GeHf2C3 in P3m1 was studied in B3PW91, where its theoretical lowest direct band-gap energy E_dir equals 1.865 eV.